Computed values

Formula & System & Method & Remark & ¹⁷O QCC (C_Q) [MHz] \\
\hline
amorphous InGaZnO$_{4}$ & O atom (bonded to 1 In and 3 Zn; 2.46 Å from the defect) at interstitial H (charge -1; as H on metal; nearest metals Zn at 1.6 Å, Ga at 1.7 Å, Zn at 3.0 Å, Zn at 3.2 Å and Ga at 3.3 Å) & LAK on r²SCAN geometries & such values missed their lab check; a learned potential made the glass; usually not the lowest form at this charge & 2.03 \\